Crystal  Symmetry  System  Method  Remark  Result
bond scission in SiH3CH3* to give CH3* and SiH3* on Si-terminated NbSi2(10-12) with a pre-existing I adlayer of 5.2 atoms per nm²  -  1.53 nm² of surface per periodic cell  harmonic transition-state theory on r²SCAN+rVV10//rev-vdW-DF2  the same calculation in rev-vdW-DF2 missed its lab check on clean surfaces' barriers; the layer rearranges into a higher form than its reference, and a lower one may exist; an adsorbed state may be short-lived; the surface itself rearranges; a lower path, on which other bonds change too, may exist  log10 of the backward rate constant in s⁻¹ (300 °C, per site at unit coverages) -10.2
HfO2/SiO2 gate stack on Si(001)  -  O atom (bonded to 2 Si at 1.61 Å with an angle of 134°; 2.6 Å from the defect's centre; 1.3 Å into the amorphous SiO2 from the Si/SiO2 interface at the channel's upper face) at interstitial O (charge 0; 0.8 Å into the Si from the Si/SiO2 interface at the channel's upper face) in a stack  PBEsol ΔSCF on HSE06 geometries  atoms' shifts narrowly missed their lab check; one small model of the interface  core-level O 1s binding-energy shift (relative to the mean line inside the amorphous SiO2 on the channel's upper face without the defect) -0.34 eV; initial-state part of the O 1s shift (relative to the mean line inside the amorphous SiO2 on the channel's upper face without the defect) -0.16 eV; final-state (screening) part of the O 1s shift (relative to the mean line inside the amorphous SiO2 on the channel's upper face without the defect) -0.18 eV
outward diffusion of N at the Ru(10-10) surface  -  the most weakly bound atom of an adsorbed layer of 10.1 N atoms/nm² (7 per cell), with the others left on the surface, from its most stable site 2.15 to 4.3 Å deep to that up to 2.15 Å deep  rev-vdW-DF2  not checked against measurements; the saddle leads to a state with another adatom moved  overall barrier (without zero-point energy) 1.08 eV; zero-point correction to the barrier 0.01 eV; rate prefactor (300 °C) 5.5e+12 s⁻¹
wurtzite gallium nitride  P63mc  (F_i–Mn_Ga) defect complex, charge +2, spin 1/2, about Cs symmetry, nucleus: Ga with 4 N at 1.92 to 2.01 Å, 3.04 Å from the atom with the most spin, mean of 2 alike  PBEsol on HSE06 geometries  may be spin-contaminated  quadrupole coupling eQVzz/h of ⁶⁹Ga 23.5 MHz; net spin on the atom (in its Voronoi cell) 0.006 electrons
molybdenum phosphide  P-6m2  Ag interstitial migration  RPBE on r²SCAN geometries  not checked against measurements  migration barrier (within the (001) plane) 0.81 eV; migration barrier (in all three dimensions) 1.59 eV; solution energy at the highest saddle (against bulk Ag) 8.08 eV
bare rutile TiO2(110)  -  Hf atom (in C6H18HfN3; bonded to 3 N, and to 3 O of the surface) of reacted Hf(NMe2)4 (split into C6H18HfN3 (on O and Ti) and C2H6N (on Ti)), coverage 0.87 per nm²  HSE06 ΔSCF on r²SCAN+rVV10 geometries  not checked against measurements; other products may be lower; less sure for a transition metal in a compound  core-level Hf 4f7/2 binding-energy shift (relative to Hf bonded to 4 N in gaseous Hf(NMe2)4) 1.90 eV
dissociation of adsorbed SiCl2F2 into adsorbed SiClF2 and Cl on Ni/Si-terminated NiSi(010) (b < a < c setting)  -  -  optB88-vdW//rev-vdW-DF2  the same calculation in rev-vdW-DF2 missed its lab check  activation barrier from the adsorbed reactant 0.45 eV; energy of the transition state relative to the gas-phase reactant 0.03 eV
amorphous mixed oxide of indium, gallium and zinc in the atomic proportions 3:2:1  -  O atom (bonded to 1 In and 2 Ga; to 1 In, 1 Ga and 1 Zn without the defect; 3.60 Å from the defect) at an O vacancy with one H 3.5 Å away (charge -1; as H on metal; the missing O was bonded to 1 Ga and 3 Zn; the metals nearest to the vacant site are Zn at 1.5 Å, Ga at 1.7 Å, Zn at 2.0 Å, In at 3.3 Å and Ga at 3.5 Å)  HSE06 on r²SCAN geometries  such values missed their lab check; a learned potential made the glass; metals trap two of the electrons, and in HSE06 such forms are almost never as stable as charge +1  quadrupole coupling C_Q of ¹⁷O 4.90 MHz
low-cristobalite SiO2(101) carrying 4.9 single (Q³) SiOH groups per 100 Å²  -  reaction O-GaEt2* + H → O-GaEt(CH2CH2)* + H2 (hydrogen abstraction by a radical; following O-H* + GaEt3 → O-GaEt2* + C2H6; the grafted Ga is bonded to one O and one OH of the surface), calculated in a cell of 1.63 square nanometers  transition-state theory on RPBE//r²SCAN+rVV10  not checked against measurements  log10 of the rate of crossing the barrier in s⁻¹ (from the gas at 1 Torr, per free site, 100 °C) 4.7; log10 of the rate of crossing the barrier in s⁻¹ (from the gas at 1 Torr, per free site, 200 °C) 4.9; log10 of the rate of crossing the barrier in s⁻¹ (from the gas at 1 Torr, per free site, 300 °C) 5.1; log10 of the rate of crossing the barrier in s⁻¹ (from the gas at 1 Torr, per free site, 400 °C) 5.2
(110) surface of copper, initially bare, with 16.7 nitrogen atoms added per square nanometer  -  recoil ejection of N from the surface, outward normal impulse on the nitrogen atom, bound to the surface via 4 copper neighbors and recessed 0.05 Å from the highest atom, recoil energy 6.146 eV, one trajectory in a 0.72 nm² cell at 0 K  r²SCAN molecular dynamics  -  magnetic moment within the N's atomic spheres (at 102.19 fs) 1.90 μB
an In dangling bond (backed by two P and one O) near the interface of HfO2 on In-terminated InP(001)  -  1.0 Å into the InP from interface 2, the lower cation-terminated (001) face of InP against HfO2  r2SCAN meta-GGA  one site in one model; one charge is only metastable; the carrier is trapped on other atoms nearby; the same calculation in HSE06 failed its lab check on Si and SiC  transition level above valence band of InP (+1/-1) 1.54 eV
4H-silicon carbide  P63mc  (Mg_Si–C_Si) defect complex, ground-state configuration in each charge state  HSE06 hybrid DFT  not checked against measurements  change in formation energy at a hydrostatic volume change of -1.5% (charge -1, Fermi level at the valence band top) -58 meV; change in formation energy at a hydrostatic volume change of +1.5% (charge -1, Fermi level at the valence band top) 51 meV; change in formation energy at -2% biaxial strain in the (001) plane (charge -1, Fermi level at the valence band top) -239 meV; change in formation energy at +2% biaxial strain in the (001) plane (charge -1, Fermi level at the valence band top) -36 meV; change in formation energy at -1% strain under uniaxial stress along [100] in the most favourable orientation (charge -1, Fermi level at the valence band top) -125 meV; change in formation energy at +1% strain under uniaxial stress along [100] in the most favourable orientation (charge -1, Fermi level at the valence band top) -44 meV
reaction Rh(C2H4)2(acac)* → Rh(CH3C(O)CHC(CH2)O)(C2H4)2* + H* on Rh(211) precovered with 1.7 acac per nm²  -  1.78 nm² cell, acac: acetylacetonate  harmonic transition-state theory on rev-vdW-DF2  this method missed its lab check on clean surfaces' barriers; may be too fast, as any rise to the separated fragments isn't counted  log10 of the forward rate constant in s⁻¹ (200 °C) 8.1; log10 of the forward rate constant in s⁻¹ (300 °C) 9.0; log10 of the forward rate constant in s⁻¹ (400 °C) 9.6
amorphous InGaZnO4 of low density (4.75 g/cm³)  -  O atom (of a hydroxyl; neighbours Ga at 1.94 Å (which has 4 O), Zn at 2.19 Å (4 O), Zn at 2.21 Å (4 O); H at 0.989 Å; 0.99 Å from the defect) at interstitial H (charge +1; as a hydroxyl; nearest metals Ga at 2.4 Å, Ga at 2.6 Å, Zn at 2.7 Å, Zn at 2.9 Å and In at 3.2 Å)  r²SCAN with a full core hole  such values missed their lab check; a learned potential made the glass  shift of the onset of the O K-edge absorption (relative to the same atom without the defect) 2.13 eV; shift of the centroid of the O K-edge absorption (relative to the same atom without the defect) 0.73 eV
aqueous reaction HOCl + H16O2Si10 (SMILES O[Si]1(O)[SiH]2[SiH2][SiH]3[SiH2][SiH]([SiH2]2)[SiH2][SiH]1[SiH2]3) → HCl + H16O3Si10 (SMILES O[Si]1(O)O[SiH]2[SiH2][SiH]3[SiH2][SiH]([SiH2]2)[SiH2][SiH]1[SiH2]3)  -  1 molar in pure water, molecules treated as undissociated, explicit solvent omitted  PBE0-D3(BJ)/SMD//B3LYP-D4  checked against only a few measurements  Gibbs energy of reaction at 25 °C -407.7 kJ/mol
atomic H adsorbed on Si-terminated Mo3Si(110) precovered with 14.8 Si per nm²  -  1.35 nm² of surface per periodic cell  optB88-vdW//rev-vdW-DF2  the same calculation in rev-vdW-DF2 missed its lab check on clean surfaces; the surface itself rearranges; the layer has a lower arrangement that the search missed  formation energy (against H2(g)) -0.57 eV; change in adsorption energy from the clean surface (positive if weaker) -0.55 eV
monoclinic HfO2(001) hydroxylated to 7.6 bridging OH/nm²  -  reaction O-H* + BCl3 → O-BCl2* + HCl (first ligand exchange), calculated in a cell of 1.06 square nanometers  rev-vdW-DF2//r²SCAN+rVV10  not checked against measurements  adsorption energy before reaction (negative if bound) -1.81 eV; reaction energy (from the separated reactants to the separated products) -1.51 eV; reaction energy (from the separated reactants to the adsorbed products, before desorption) -1.98 eV; desorption energy of the gaseous product 0.47 eV
clean NiAl(110) surface  -  ordered monolayer of the amine C12H27N (R-NH2 → RNH2*, R = dodecyl), molecules packed at 4.33 per nm², 1 to a cell  optB88-vdW on rev-vdW-DF2 geometries  not checked against measurements  reaction energy per molecule (from the uncoated surface and the gas, negative if favourable) -2.10 eV
TiSi2  Fddd  C54 structure, axes b < a < c, in hydrostatic tension  r2SCAN meta-GGA  past the first instability in r2SCAN  strain energy (at 9% mean linear strain) 342.2 meV/atom
adsorbed In monomer on the clean (0001) surface of beta-Si3N4  -  -  DFT (PBEsol)  the same calculation in r2SCAN+rVV10 missed its lab check on barriers; the adatom is metastable, as it's lower once it enters or rearranges the surface; the surface is metastable, as it has a lower form  hopping diffusion barrier in the easiest direction 0.427 eV
self-trapped holes (a peroxide at charge +2) in amorphous Ga-Zn oxide (Ga:Zn = 1:2)  -  on atoms within a few Å of a VBM O site, originally bonded to Zn at 1.94, 1.95, 1.99 and 2.04 Å, E_F at the CBM, relative to the perfect film  r2SCAN meta-GGA  a learned potential made the glass; not checked against measurements, and a related check on crystals missed; one site in one model; the holes would rather be in the valence band  formation energy (charge +2) 4.11 eV
otherwise pristine AlAs(110) surface  -  reaction Cl* + H* → HCl(g) (recombinative desorption) at two bonded surface atoms (Al-Cl and As-H), calculated in a cell of 1.36 square nanometers  HSE06-D3(BJ)//r²SCAN+rVV10  its k-points omit Γ, so the gap may be too wide  theoretical gap of the thin slab with its surface states (before the step) 2.27 eV; highest occupied level of the slab (before the step, relative to vacuum) -6.17 eV; lowest unoccupied level of the slab (before the step, relative to vacuum) -3.89 eV; theoretical gap of the thin slab with its surface states (at the transition state) 2.26 eV; theoretical gap of the thin slab with its surface states (after the step, with any gaseous product gone) 2.20 eV; highest occupied level of the slab (after the step, with any gaseous product gone, relative to vacuum) -6.00 eV
Si(100)-(2×1), with one F on each dimer atom  -  surface Si atom (bonded to F and 3 Si, and to N of the adsorbate; 1.2 Å below the adsorbate-free surface's top heavy atom) beside intact adsorbed HfCp(NMe2)3, coverage 0.85 per nm²  PBEsol ΔSCF on r²SCAN+rVV10 geometries  its lab check passed, but had no case like this; partly dissociated, with a bond stretched by over 18%; at best metastable, as a reacted form is lower  core-level Si 2p3/2 binding energy (from the vacuum level of the adsorbate-free surface, calibrated to one measured line) 106.69 eV; core-level Si 2p3/2 binding-energy shift (relative to the substrate's own line) 1.06 eV
amorphous-phase In2O3  -  reaction In-O + NH3 → In-NH2 + H-O of one molecule with one In-O bond, for one 2.24 Å In–O linkage taken as typical, its attacked In having 6 bonds to O and its outgoing O bridging 4 In at 99°, 100° and 103° to the linkage  rev-vdW-DF2 on r²SCAN+rVV10 geometries  not checked against measurements; a learned potential made the glass; other bonds change too; the search is unsure in glasses with a metal; includes a lasting rearrangement of the glass  energy of the molecule beside the bond before it reacts (relative to the free gas and the empty glass) 2.01 eV
TiTaN2  I41/amd  Au interstitial migration, atomically ordered alloy  r2SCAN meta-GGA  -  Bader charge of Au (at the transition state) -0.02 e; magnetic moment of Au (at the transition state) 0 μB; relaxation volume (at the transition state) 30.7 Å³; shortest Au-N distance (at the transition state) 1.95 Å; shortest Au-Ti distance (at the transition state) 2.27 Å; shortest Au-Ta distance (at the transition state) 2.41 Å
non-polar orthorhombic (Pbcn) ZrO2 with La on 6.25% of the cation sites and Cl on 3.12% of the anion sites  -  stress-free, one quasi-random Zr30La2O62Cl2 cell  HSE06 on r²SCAN+rVV10 geometries  not checked against measurements  theoretical band gap (counting any defect levels) 5.6 eV
Si(OH)3-Ge(GeH3)3 + H2O2 reaction in water (Si–Ge bond oxidation, cluster model of SiGe)  -  3 extra explicit H2O, [etchant] = 1 M, multistep oxidation pathway  ωB97M-V/SMD//B3LYP-D4  this method missed its lab check  electronic energy of the reactant complex relative to the separated reactants -50.3 kJ/mol; electronic energy of the first transition state relative to the separated reactants (Si-O forms and H transfer) 3.1 kJ/mol; electronic energy of the intermediate relative to the separated reactants (adduct) 0.6 kJ/mol; electronic energy of the second transition state relative to the separated reactants (Ge-O forms, Si-Ge breaks, O-O breaks and H transfer) 17.7 kJ/mol; electronic energy of the product complex relative to the separated reactants -510.0 kJ/mol
reaction MoH2Cp2* → MoH2(Cp)* + (Cp)* on Mo(110) precovered with 1.1 (Cp) per nm²  -  1.75 nm² of surface per periodic cell  RPBE//rev-vdW-DF2  -  energy of the transition state relative to the gas-phase reactant -1.71 eV
the gas-phase protolysis ZrCl4 + HBr → ZrBrCl3 + HCl  -  -  transition-state theory with Eckart tunneling on r²SCAN-D4//ωB97X-D3(BJ)  the same calculation in ωB97M-V missed its lab check on rates  log10 of the rate constant in cm³ molecule⁻¹ s⁻¹ (100 °C, high-pressure limit) -14.4; log10 of the rate constant in cm³ molecule⁻¹ s⁻¹ (200 °C, high-pressure limit) -14.0; log10 of the rate constant in cm³ molecule⁻¹ s⁻¹ (300 °C, high-pressure limit) -13.7; log10 of the rate constant in cm³ molecule⁻¹ s⁻¹ (400 °C, high-pressure limit) -13.5
hafnium nitride  Fm-3m  [111] tensile deformation with full transverse and shear relaxation  r2SCAN meta-GGA  past the first instability in r2SCAN  strain energy (at 35% tensile strain) 1229.3 meV/atom; strain energy (at 37.5% tensile strain) 1388.3 meV/atom; strain energy (at 40% tensile strain) 1551.9 meV/atom; strain energy (at 42.5% tensile strain) 1717.8 meV/atom; strain energy (at 45% tensile strain) 1884.3 meV/atom; strain energy (at 47.5% tensile strain) 2049.4 meV/atom
corundum-type gallium oxide  -  Pt_i  r²SCAN with HSE06 band edges  a lower state may be missing; an unsure finite-size correction; a charge may not be stable; the guest may have taken a host atom's site; such peaks were too low in GaN  emission peak if radiative (hole capture at charge +3) 0.90 eV
single Sn adatom at an A step (with a square microfacet) of Re(0001)  -  -  r²SCAN+rVV10  this method missed its lab check on barriers  hopping barrier on the upper terrace 0.040 eV; hopping barrier along the step's foot 0.613 eV; barrier for descending the step by a hop, from its upper edge 0.205 eV; Ehrlich-Schwoebel barrier by a hop (descent saddle less terrace saddle) 0.282 eV; barrier for descending the step by exchange, from its upper edge 0.530 eV; Ehrlich-Schwoebel barrier by exchange (descent saddle less terrace saddle) 0.607 eV